We ran PBEsol+D3(BJ) on LiZnSeH [R-3m] and found that its V/N is 15 Å³ per atom.